| crystal | system | method | remark | highest phonon wavenumber at q = 0 (without LO–TO splitting) [1/cm] |
|---|---|---|---|---|
| 4H hexagonal Ag | -1.2% [11$\bar{2}$0] uniaxial strain | r2SCAN meta-GGA | without LO-TO splitting | 168 |